Crystal & Symmetry & Case & Theory & Result & experimental value \\
\hline
orthorhombic B$_{2}$NP & No. 26 & - & PBEsol+D3(BJ) & theoretical smallest direct gap 0.844 eV & - \\
tetragonal ordered Hg$_{0.8}$Zn$_{0.2}$S & No. 119 & - & HSE12 & theoretical smallest direct gap 1.121 eV & - \\
α-SnO & - & two-dimensional (2D) nanosheet, layer number N = 1 & r²SCAN & theoretical smallest direct gap 3.652 eV & bulk SnO (P4/nmm): smallest direct gap = 2.5 eV \\
triclinic CsGaCl$_{3}$ & No. 2 & - & GGA-PBEsol & theoretical smallest direct gap 3.720 eV & - \\
rhombohedral MgTiN$_{2}$ & No. 166 & - & HSE & theoretical smallest direct gap 2.555 eV & - \\
MgZnS2 & Pmc21 & - & sX-LDA & theoretical smallest direct gap 3.421 eV & - \\
Mg2GeO4 & Pbam & - & HSE & theoretical smallest direct gap 5.409 eV & Mg2GeO4 (spinel, Fd-3m): optical gap = 5.1 eV (film, spectroscopic ellipsometry) \\
hexagonal BaCdOS & No. 186 & (11-20) slab, 6.3 Å slab & r²SCAN & theoretical smallest direct gap 2.470 eV & - \\
orthorhombic CaAg$_{2}$GeF$_{8}$ & No. 65 & (010) slab, 11.4 Å slab & HISS & theoretical smallest direct gap 4.917 eV & - \\
Ruddlesden-Popper Sr2TiO4 & I4/mmm & (001) surface, 18.8 Å film & HSEsol & theoretical smallest direct gap 3.615 eV & - \\
tetragonal K$_{2}$CdGeSe$_{4}$ & No. 82 & (100) slab, 7.5 Å slab & HSE & theoretical smallest direct gap 2.456 eV & - \\
triclinic ZnTiO$_{3}$ & No. 2 & (010) slab, 9.7 Å slab & optB86b-vdW & theoretical smallest direct gap 3.348 eV & bulk ZnTiO3 (R-3): band gap = 3.06 eV \\
monoclinic CsRb$_{2}$LaF$_{6}$ & No. 12 & (010) slab, 14.0 Å slab & HSEsol & theoretical smallest direct gap 6.971 eV & - \\
monoclinic ordered Sn$_{0.4}$Ge$_{0.2}$Si$_{0.4}$ & No. 12 & (100) slab, slab thickness 10.4 Å, H-passivated & HSE & theoretical smallest direct gap 0.625 eV & - \\
InSbSe & Pm & sheet, 1 layer & HISS & theoretical smallest direct gap 2.560 eV; hole mass (harmonic mean over directions) 3.131 m_e & - \\
monoclinic InBr$_{3}$ & No. 12 & - & PBEsol+D3 & theoretical smallest direct gap 2.337 eV & - \\